First-principles data

compound  symmetry  system  functional  remark  result
AuInTe$_2$  P1  +1.6% biaxial strain in the (001) plane, other dimensions held  r2SCAN  -  mean distance to the nearest neighbour 2.695 Å; shortest distance from In to its first shell of neighbours 2.830 Å; longest distance from In to its first shell of neighbours 2.976 Å
In$_5$N$_2$PAs$_2$  R3m  -  HSE03  -  volume 22 Å³/atom
CdZn$_4$Se$_4$Te  R3m  at 1.5 GPa  r2SCAN  -  lowest optical phonon at the zone centre (negative if imaginary) 23.64 cm⁻¹
ZrMo$_2$SiC$_4$  P3m1  -  r2SCAN-L  doubtful: it includes the strain energy of another functional's geometry  formation energy 0.0 eV/atom
In2AlGa3Sb6  P1  -  MACE-MPA-0 (machine-learned potential)  -  formation energy -0.1 eV/atom
BaNi$_3$  R-3m  +1% uniaxial strain along [0001]  WC  -  density of states within about 0.2 eV of the Fermi level 0.974 states/eV per atom; mean Fermi velocity 2.674 10⁵ m/s
scandium orthoaluminate  R-3  -  PBEsol  doubtful  hole mass (harmonic mean over directions) 1.952 m_e
stannite Cu2HgSnSe4  I-42m  +4.5% shear strain between [001] and [110]  r2SCAN  -  lowest optical phonon at the zone centre (negative if imaginary) 35.60 cm⁻¹
Ti2PdAl8  P4/mmm  -  EAM (force field)  doubtful: it relaxed to a cell whose proportions differ from the given one's by over 8%  elastic constant C44 30.15 GPa; Poisson's ratio (Hill average) 0.354; longitudinal speed of sound in a polycrystal 5.291 km/s; transverse speed of sound in a polycrystal 2.514 km/s; elastic Debye temperature 323.9 K
Co$_2$CuAl  Fm-3m  -  HSEsol  doubtful  volume 12 Å³/atom
Al2P2SeS5  Cm  -  rVV10  -  formation energy -0.6 eV/atom
CsRb$_2$BiF$_6$  R3  -  r2SCAN+D3(BJ)-ATM  -  volume 22 Å³/atom
YbNi$_4$Cd  F-43m  -  r2SCAN  -  volume 14 Å³/atom
Cs$_3$KAu$_2$AsP  Pm  +2% biaxial strain in the (001) plane  PBEsol  without LO-TO splitting  highest zone-center phonon frequency 293 cm-1
PtPd$_2$Cu  P4/mmm  -  PBEsol  -  phonon-limited resistivity at 300 K 6 μΩ cm
CsK2ScP2O8  P-3m1  -1.2% uniaxial strain along [11-20]  LDA  -  calculated smallest direct gap 4.208 eV